{"compound": "Al1 Ga2 La2 N5", "space_group": "Pnma", "system": "no spin", "method": "DFT (r2SCAN)", "density [g/cm³]": 5.96, "cohesive energy [eV/atom]": 5.23}
{"compound": "CoF2 (cobaltous fluoride)", "space_group": "Pbcn", "method": "r²SCAN+U", "density [g/cm³]": 4.65, "experimental value": "CoF2 (tetragonal, P42/mnm): density 4.46 g/cm³"}
{"compound": "Co2PdSb2", "space_group": "Immm", "method": "DFT (r2SCAN)", "density [g/cm³]": 8.15, "energy above competing phases [meV/atom]": 311, "cohesive energy [eV/atom]": 3.63, "states at Fermi level [per eV per atom]": 0.75}
{"compound": "Mn2 Te5 V1", "space_group": "P-1", "method": "r²SCAN+rVV10", "density [g/cm³]": 6.47, "energy above competing phases [meV/atom]": 21, "cohesive energy [eV/atom]": 3.53, "states at Fermi level [per eV per atom]": 0.41}
{"compound": "MoCu3", "space_group": "P-1", "method": "DFT (r2SCAN)", "density [g/cm³]": 9.41, "energy above competing phases [meV/atom]": 48, "cohesive energy [eV/atom]": 4.28, "states at Fermi level [per eV per atom]": 0.37}
{"compound": "Sc2SnO5", "space_group": "Pbcn", "system": "no spin", "method": "DFT (r2SCAN)", "density [g/cm³]": 4.50, "cohesive energy [eV/atom]": 6.26}
{"compound": "LiFe(SO4)F (lithium iron sulfate fluoride)", "space_group": "P-1", "method": "r²SCAN+U", "density [g/cm³]": 3.29, "energy above competing phases [meV/atom]": 21, "experimental value": "LiFe(SO4)F (triclinic, P-1): density 3.23 g/cm³"}
{"compound": "Hf1 O5 V2", "space_group": "P21/c", "method": "r²SCAN+U", "density [g/cm³]": 7.00, "energy above competing phases [meV/atom]": 48}
{"compound": "Au1 Mn1 Si2", "space_group": "P21/m", "method": "DFT (r2SCAN)", "density [g/cm³]": 8.43, "energy above competing phases [meV/atom]": 157, "cohesive energy [eV/atom]": 4.04, "states at Fermi level [per eV per atom]": 0.31}
{"compound": "Mo1 O5 Si1", "space_group": "P21", "method": "r²SCAN+rVV10", "density [g/cm³]": 3.54, "energy above competing phases [meV/atom]": 50, "cohesive energy [eV/atom]": 6.04}
{"compound": "Ti2FeCoSi", "space_group": "P1", "method": "DFT (r2SCAN)", "density [g/cm³]": 6.05, "energy above competing phases [meV/atom]": 96, "cohesive energy [eV/atom]": 5.17, "states at Fermi level [per eV per atom]": 0.73}
{"compound": "Ni1 O5 Sc2", "space_group": "P-1", "method": "r²SCAN+U", "density [g/cm³]": 4.19, "energy above competing phases [meV/atom]": 134, "states at Fermi level [per eV per atom]": 0.13}